At the DFT-HSE06 level, a P atom occupying a Si lattice site complexed with a Cl atom occupying a C lattice site in 4H-SiC (4H polytype, charge -1, spin 1/2, on the hexagonal site of C and the quasi-cubic site of Si, about C1 symmetry, nucleus: Si with 4 C at 1.88 to 1.90 Å, 2.67 Å from the atom with the most spin) (remark: the isotropic part lacks core polarization) shows a ²⁹Si isotropic hyperfine coupling constant of -2.78 MHz and an anisotropic HF interaction constant b for ²⁹Si (defined by A∥ = a + 2b) of -1.93 MHz. At the DFT-PBEsol level, Ni [Fm-3m] (in tension along [100], other stresses relaxed) (remark: past the first instability in PBEsol) shows a tensile Cauchy stress σ at a strain of 15% of 27.1 GPa, a tensile Cauchy stress σ at a strain of 17.5% of 30.1 GPa, a tensile Cauchy stress σ at a strain of 20% of 32.6 GPa, a tensile Cauchy stress σ at a strain of 22.5% of 35.0 GPa, a tensile Cauchy stress σ at a strain of 25% of 37.1 GPa and a tensile Cauchy stress σ at a strain of 27.5% of 38.7 GPa. At the RPBE on r²SCAN geometries level, Ge migration by the vacancy mechanism in ZrC [Fm-3m] (on Zr's site, paired with a vacancy of Zr) (remark: not checked against measurements) shows a vacancy–solute binding energy, positive for attraction of 2.86 eV. According to r²SCAN on HSE06 geometries, a Sr atom occupying an Al lattice site in w-AlN (charge +1, spin 1, about Cs symmetry, nucleus: Al with 4 N at 1.87 to 1.90 Å, 4.5 Å from the atom with the most spin, mean of 2 alike) (remark: the isotropic part lacks core polarization) has an a_iso(²⁷Al) of 2.76 MHz and a b(²⁷Al) = (A∥ − A_iso)/2 of 0.94 MHz.